First-principles data

At the r2SCAN level, the Ta_Hf-N_O complex in monoclinic hafnium dioxide (P2₁/c, no. 14) (in its lowest form at each charge) (remark: the pair may not be bound; the supercell may bias an open shell's anisotropy; not checked against measurements) shows a biaxial strain coefficient of the formation energy ((001) plane, tensile strain positive) in charge state +3, Fermi energy at the valence-band maximum of 38 meV/% and a formation energy change per unit tensile strain under [100] uniaxial stress, q = +3, E_F at the valence band maximum of 53 meV/%.